Relaxed structures from a DFT study of ZrCl2 adsorbed on Al-terminated D023-ZrAl3(110)

They can include metastable forms and reference structures, such as a clean host or a free molecule. Learned potentials proposed many of the starting structures, and made any amorphous part.

A slab (Al66Cl2Zr19), relaxed in rev-vdW-DF2 with the first 48 atoms held:
87
Lattice="12.1265 0 0 -0.2084 12.1247 0 0 0 25" pbc="T T F"
Al 6.063 0 6
Al 0.993 1.01 6
Al 8.05 2.021 6
Al 2.979 3.031 6
Al 10.036 4.042 6
Al 4.966 5.052 6
Al -0.104 6.062 6
Al 6.952 7.073 6
Al 1.882 8.083 6
Al 8.938 9.094 6
Al 3.869 10.104 6
Al 10.925 11.114 6
Al 3.529 0.505 7.417
Zr 10.662 1.439 7.417
Zr 5.437 2.602 7.417
Al 0.444 3.537 7.417
Al 7.502 4.546 7.417
Zr 2.508 5.481 7.417
Zr 9.41 6.644 7.417
Al 4.416 7.579 7.417
Al 11.474 8.588 7.417
Zr 6.481 9.523 7.417
Zr 1.256 10.685 7.417
Al 8.389 11.62 7.417
Al 6.063 0 8.834
Al 0.993 1.01 8.834
Al 8.05 2.021 8.834
Al 2.979 3.031 8.834
Al 10.036 4.042 8.834
Al 4.966 5.052 8.834
Al -0.104 6.062 8.834
Al 6.952 7.073 8.834
Al 1.882 8.083 8.834
Al 8.938 9.094 8.834
Al 3.869 10.104 8.834
Al 10.925 11.114 8.834
Zr 3.451 0.581 10.25
Al 10.584 1.516 10.25
Al 5.515 2.525 10.25
Zr 0.522 3.46 10.25
Zr 7.423 4.623 10.25
Al 2.43 5.558 10.25
Al 9.488 6.567 10.25
Zr 4.495 7.502 10.25
Zr 11.396 8.665 10.25
Al 6.403 9.599 10.25
Al 1.334 10.608 10.25
Zr 8.467 11.543 10.25
Al 8.045 2.025 11.566
Al 10.042 4.045 11.585
Al -0.097 6.059 11.59
Al 1.881 8.08 11.58
Al 3.865 10.086 11.642
Al 5.854 12.121 11.592
Al 0.997 1.015 11.696
Al 2.966 3.014 11.732
Al 4.977 5.053 11.719
Al 6.939 7.061 11.72
Al 8.955 9.109 11.723
Al 10.923 11.098 11.717
Zr 10.671 1.444 13.046
Zr 9.425 6.635 13.05
Zr 6.481 9.529 13.043
Al 3.541 0.506 13.088
Zr 5.442 2.583 13.074
Zr 2.514 5.465 13.069
Zr 1.277 10.685 13.066
Al 0.519 3.472 13.389
Al 7.428 4.618 13.434
Al 4.463 7.54 13.402
Al 11.42 8.653 13.425
Al 8.463 11.555 13.427
Al 8.074 2.039 14.2
Al 10.04 4.045 14.235
Al -0.101 6.053 14.247
Al 1.878 8.062 14.231
Al 5.922 12.111 14.32
Al 3.872 10.114 14.355
Al 0.965 1.026 14.544
Al 4.959 5.084 14.549
Al 6.937 7.078 14.534
Al 8.952 9.097 14.537
Al 10.915 11.114 14.549
Al 2.995 2.977 14.672
Zr 3.509 0.403 15.903
Cl 5.818 0.459 16.798
Cl 1.664 12.07 17.567

A slab (Al66Cl2Zr19), relaxed in rev-vdW-DF2 with the first 48 atoms held:
87
Lattice="12.1265 0 0 -0.2084 12.1247 0 0 0 25" pbc="T T F"
Al 6.063 0 6
Al 0.993 1.01 6
Al 8.05 2.021 6
Al 2.979 3.031 6
Al 10.036 4.042 6
Al 4.966 5.052 6
Al -0.104 6.062 6
Al 6.952 7.073 6
Al 1.882 8.083 6
Al 8.938 9.094 6
Al 3.869 10.104 6
Al 10.925 11.114 6
Al 3.529 0.505 7.417
Zr 10.662 1.439 7.417
Zr 5.437 2.602 7.417
Al 0.444 3.537 7.417
Al 7.502 4.546 7.417
Zr 2.508 5.481 7.417
Zr 9.41 6.644 7.417
Al 4.416 7.579 7.417
Al 11.474 8.588 7.417
Zr 6.481 9.523 7.417
Zr 1.256 10.685 7.417
Al 8.389 11.62 7.417
Al 6.063 0 8.834
Al 0.993 1.01 8.834
Al 8.05 2.021 8.834
Al 2.979 3.031 8.834
Al 10.036 4.042 8.834
Al 4.966 5.052 8.834
Al -0.104 6.062 8.834
Al 6.952 7.073 8.834
Al 1.882 8.083 8.834
Al 8.938 9.094 8.834
Al 3.869 10.104 8.834
Al 10.925 11.114 8.834
Zr 3.451 0.581 10.25
Al 10.584 1.516 10.25
Al 5.515 2.525 10.25
Zr 0.522 3.46 10.25
Zr 7.423 4.623 10.25
Al 2.43 5.558 10.25
Al 9.488 6.567 10.25
Zr 4.495 7.502 10.25
Zr 11.396 8.665 10.25
Al 6.403 9.599 10.25
Al 1.334 10.608 10.25
Zr 8.467 11.543 10.25
Al 8.053 2.027 11.585
Al 10.033 4.049 11.59
Al 12.019 6.061 11.58
Al 1.864 8.079 11.642
Al 3.864 10.103 11.593
Al 5.859 12.12 11.566
Al 1.009 1.027 11.723
Al 2.964 3.03 11.717
Al 4.971 5.056 11.696
Al 6.936 7.058 11.731
Al 8.94 9.105 11.719
Al 10.913 11.101 11.72
Zr 10.653 1.454 13.05
Zr 5.441 2.611 13.046
Zr 1.263 10.686 13.043
Zr 2.507 5.503 13.066
Zr 9.393 6.649 13.069
Al 4.417 7.591 13.089
Zr 6.462 9.528 13.073
Al 3.463 0.578 13.428
Al 0.51 3.484 13.424
Al 7.435 4.62 13.39
Al 11.435 8.634 13.403
Al 8.463 11.548 13.434
Al 6.082 0.025 14.2
Al 8.053 2.025 14.236
Al 10.027 4.045 14.247
Al 12.001 6.059 14.23
Al 3.856 10.172 14.321
Al 1.894 8.091 14.356
Al 0.996 1.025 14.537
Al 2.979 3.021 14.548
Al 4.981 5.025 14.544
Al 8.971 9.088 14.549
Al 10.931 11.1 14.534
Al 6.899 7.088 14.671
Zr 4.318 7.559 15.904
Cl 4.333 9.867 16.8
Cl 3.894 5.903 17.558

A slab (Al66Cl2Zr19), relaxed in rev-vdW-DF2 with the first 48 atoms held:
87
Lattice="12.1265 0 0 -0.2084 12.1247 0 0 0 25" pbc="T T F"
Al 6.063 0 6
Al 0.993 1.01 6
Al 8.05 2.021 6
Al 2.979 3.031 6
Al 10.036 4.042 6
Al 4.966 5.052 6
Al -0.104 6.062 6
Al 6.952 7.073 6
Al 1.882 8.083 6
Al 8.938 9.094 6
Al 3.869 10.104 6
Al 10.925 11.114 6
Al 3.529 0.505 7.417
Zr 10.662 1.439 7.417
Zr 5.437 2.602 7.417
Al 0.444 3.537 7.417
Al 7.502 4.546 7.417
Zr 2.508 5.481 7.417
Zr 9.41 6.644 7.417
Al 4.416 7.579 7.417
Al 11.474 8.588 7.417
Zr 6.481 9.523 7.417
Zr 1.256 10.685 7.417
Al 8.389 11.62 7.417
Al 6.063 0 8.834
Al 0.993 1.01 8.834
Al 8.05 2.021 8.834
Al 2.979 3.031 8.834
Al 10.036 4.042 8.834
Al 4.966 5.052 8.834
Al -0.104 6.062 8.834
Al 6.952 7.073 8.834
Al 1.882 8.083 8.834
Al 8.938 9.094 8.834
Al 3.869 10.104 8.834
Al 10.925 11.114 8.834
Zr 3.451 0.581 10.25
Al 10.584 1.516 10.25
Al 5.515 2.525 10.25
Zr 0.522 3.46 10.25
Zr 7.423 4.623 10.25
Al 2.43 5.558 10.25
Al 9.488 6.567 10.25
Zr 4.495 7.502 10.25
Zr 11.396 8.665 10.25
Al 6.403 9.599 10.25
Al 1.334 10.608 10.25
Zr 8.467 11.543 10.25
Al 8.046 2.015 11.585
Al 10.032 4.046 11.566
Al -0.1 6.063 11.592
Al 1.9 8.087 11.642
Al 3.872 10.106 11.58
Al 5.858 12.117 11.59
Al 1.009 1.012 11.717
Al 2.964 3.014 11.723
Al 4.978 5.065 11.721
Al 6.951 7.061 11.719
Al 8.955 9.108 11.732
Al 10.92 11.11 11.696
Zr 10.658 1.43 13.046
Zr 5.446 2.587 13.05
Zr 2.502 5.481 13.043
Zr 9.429 6.639 13.074
Al 11.474 8.575 13.088
Zr 6.497 9.517 13.069
Zr 1.257 10.664 13.066
Al 3.462 0.558 13.425
Al 0.51 3.464 13.427
Al 7.428 4.619 13.434
Al 4.456 7.533 13.402
Al 8.455 11.546 13.389
Al 8.046 2.016 14.235
Al 10.017 4.016 14.2
Al 3.889 10.108 14.231
Al 5.864 12.121 14.247
Al -0.09 5.996 14.321
Al 1.872 8.079 14.356
Al 0.993 1.02 14.549
Al 2.976 3.017 14.537
Al 4.96 5.067 14.534
Al 6.919 7.079 14.549
Al 10.909 11.142 14.544
Al 8.993 9.079 14.672
Zr 11.576 8.61 15.904
Cl 11.558 6.3 16.798
Cl -0.122 10.249 17.573

A slab (Al66Cl2Zr19), relaxed in rev-vdW-DF2 with the first 48 atoms held:
87
Lattice="12.1265 0 0 -0.2084 12.1247 0 0 0 25" pbc="T T F"
Al 6.063 0 6
Al 0.993 1.01 6
Al 8.05 2.021 6
Al 2.979 3.031 6
Al 10.036 4.042 6
Al 4.966 5.052 6
Al -0.104 6.062 6
Al 6.952 7.073 6
Al 1.882 8.083 6
Al 8.938 9.094 6
Al 3.869 10.104 6
Al 10.925 11.114 6
Al 3.529 0.505 7.417
Zr 10.662 1.439 7.417
Zr 5.437 2.602 7.417
Al 0.444 3.537 7.417
Al 7.502 4.546 7.417
Zr 2.508 5.481 7.417
Zr 9.41 6.644 7.417
Al 4.416 7.579 7.417
Al 11.474 8.588 7.417
Zr 6.481 9.523 7.417
Zr 1.256 10.685 7.417
Al 8.389 11.62 7.417
Al 6.063 0 8.834
Al 0.993 1.01 8.834
Al 8.05 2.021 8.834
Al 2.979 3.031 8.834
Al 10.036 4.042 8.834
Al 4.966 5.052 8.834
Al -0.104 6.062 8.834
Al 6.952 7.073 8.834
Al 1.882 8.083 8.834
Al 8.938 9.094 8.834
Al 3.869 10.104 8.834
Al 10.925 11.114 8.834
Zr 3.451 0.581 10.25
Al 10.584 1.516 10.25
Al 5.515 2.525 10.25
Zr 0.522 3.46 10.25
Zr 7.423 4.623 10.25
Al 2.43 5.558 10.25
Al 9.488 6.567 10.25
Zr 4.495 7.502 10.25
Zr 11.396 8.665 10.25
Al 6.403 9.599 10.25
Al 1.334 10.608 10.25
Zr 8.467 11.543 10.25
Al 6.063 0.004 11.58
Al 8.046 1.994 11.625
Al 10.055 4.035 11.607
Al -0.105 6.059 11.582
Al 1.886 8.084 11.585
Al 3.869 10.103 11.587
Al 1.01 1.027 11.723
Al 2.98 3.013 11.723
Al 4.972 5.057 11.719
Al 6.944 7.074 11.696
Al 8.954 9.094 11.724
Al 10.91 11.1 11.719
Zr 10.655 1.45 13.037
Al 7.509 4.512 13.018
Zr 2.516 5.484 13.046
Zr 1.266 10.675 13.049
Zr 5.462 2.603 13.099
Zr 9.377 6.6 13.136
Zr 6.479 9.526 13.054
Al 3.459 0.582 13.44
Al 0.506 3.49 13.388
Al 4.493 7.499 13.421
Al 11.397 8.646 13.428
Al 8.438 11.586 13.388
Al -0.081 6.082 14.224
Al 1.889 8.084 14.235
Al 3.868 10.102 14.239
Al 5.851 12.1 14.229
Al 8.058 2.012 14.324
Al 10.144 4.016 14.399
Al 0.988 1.029 14.539
Al 8.943 9.147 14.536
Al 10.913 11.122 14.527
Al 2.935 3.053 14.555
Al 4.982 5.039 14.61
Al 6.941 7.207 14.703
Zr 7.672 4.698 15.711
Cl 9.834 4.119 16.901
Cl 7.127 6.754 17.115
